Calculations on Hg2Zn2STe3 (Pmmm) (on the lattice of Hg2Sn2STe3) with optB88-vdW yield a density of electronic states g(E) within roughly 0.2 eV on either side of the Fermi level of 0.428 states/eV per atom.
With mBEEF, we obtain for MoRu₃Co₂ (P6̄m2, No. 187) a density of electronic states g(E) within roughly 0.2 eV on either side of the Fermi level of 0.964 states/eV per atom, a spin polarization around the Fermi energy of 2.32 % and a maximum spin magnetic moment on a single atom of 1.614 Bohr magnetons.
With optB88-vdW, we obtain for Ta₄Pt₅Pd (P4/mmm, No. 123) a density of electronic states g(E) within roughly 0.2 eV on either side of the Fermi level of 0.700 states/eV per atom.
Calculations on Y3Co2Sn3 (C2/m) with MS1 yield a density of electronic states g(E) within roughly 0.2 eV on either side of the Fermi level of 0.608 states/eV per atom.
Calculations on GeSb2Se2Te2 (R-3m) (at 2 GPa) with PBEsol yield a density of electronic states g(E) within roughly 0.2 eV on either side of the Fermi level of 0.432 states/eV per atom.
With r²SCAN, we obtain for CrV₂MoO₆ (R3, No. 146) ((0001) in-plane biaxial strain of -0.8%) (remark: doubtful) a density of electronic states g(E) within roughly 0.2 eV on either side of the Fermi level of 0.637 states/eV per atom, a spin polarization around the Fermi energy of -23.52 % and a maximum spin magnetic moment on a single atom of 2.640 Bohr magnetons.
With TASK, we obtain for MnFePd₃Ni₃ (C2/m, No. 12) a density of electronic states g(E) within roughly 0.2 eV on either side of the Fermi level of 0.559 states/eV per atom, a spin polarization around the Fermi energy of -56.85 % and a maximum spin magnetic moment on a single atom of 4.084 Bohr magnetons.
With BLYP, we obtain for IrRhGe₄ (P4/mmm, No. 123) a density of electronic states g(E) within roughly 0.2 eV on either side of the Fermi level of 0.449 states/eV per atom.
Calculations on dihafnium silicide (Hf₂Si) (I4/mcm, No. 140) with WC yield a density of electronic states g(E) within roughly 0.2 eV on either side of the Fermi level of 0.416 states/eV per atom.
With vdW-DF3-opt1, we obtain for Sr₂Rh₂GeSi (P4mm, No. 99) ((001) in-plane biaxial strain of -1%) a density of electronic states g(E) within roughly 0.2 eV on either side of the Fermi level of 0.540 states/eV per atom and a mean biaxial stress (tension positive) of -1.304 GPa.
With HISS, we obtain for WMo₂Te₆ (C2/m, No. 12) (+2.4% (001) biaxial strain, out-of-plane dimension fixed) (remark: doubtful: the average over energy may be far from the value at the Fermi level itself, and can even change the other way) a density of electronic states g(E) within roughly 0.2 eV on either side of the Fermi level of 0.476 states/eV per atom.
With HSE06, we obtain for SrYMg₄Pt₂ (Amm2, No. 38) a density of electronic states g(E) within roughly 0.2 eV on either side of the Fermi level of 0.454 states/eV per atom.
Calculations on ScCo₃B₂ (P6/mmm, No. 191) (strained +2.25% in shear between [112̄0] and [0001]) with LDA yield a density of electronic states g(E) within roughly 0.2 eV on either side of the Fermi level of 0.505 states/eV per atom, a strain energy of 2.521 meV/atom and a shear stress component of 3.714 GPa.
With r²SCAN, we obtain for WPt₅ (P4/mmm, No. 123) (at the lattice parameters of CrPt₅) (remark: doubtful: the average over energy may be far from the value at the Fermi level itself, and can even change the other way) a density of electronic states g(E) within roughly 0.2 eV on either side of the Fermi level of 1.153 states/eV per atom.
With r²SCAN, we obtain for W₃NP (I4/mcm, No. 140) a density of electronic states g(E) within roughly 0.2 eV on either side of the Fermi level of 0.402 states/eV per atom.
Calculations on TaSiGe (P3₁12, No. 151) (-2.4% [0001] uniaxial strain, lateral dimensions fixed) with PBEsol yield a density of electronic states g(E) within roughly 0.2 eV on either side of the Fermi level of 0.334 states/eV per atom, a strain energy of 13.24 meV/atom and a uniaxial stress (tension positive) of -12.23 GPa.